Calculated properties

Task: estimate the r2SCAN with semicore states result for an O atom (bonded to 1 In, 1 Ga and 2 Zn at 1.89 to 2.25 Å) in a-InGaZnO₄ obtained at a quenching rate of 3 K ps⁻¹ (melt-quench model no. 2, without defects) (remark: such values missed their lab check; a learned potential made the glass).
Answer: quadrupole coupling C_Q of ¹⁷O -1.88 MHz